[MACE-MPA-0 (machine-learned potential)] BaB₂GeO₆ (space group R3̄, No. 148), -0.75% axial strain in the [0001] direction: volume = 12.1 Å³/atom
[HSE06] W₃MoTe₈ (space group P6̄m2, No. 187): calculated band gap = 1.21 eV
[PBEsol] Sb₄O₄TeS (space group Cmmm, No. 65): formation energy = -0.85 eV/atom
[PET-MAD-S 1.6 (machine-learned potential)] CaLuSeS (space group R3m): formation energy = -2.15 eV/atom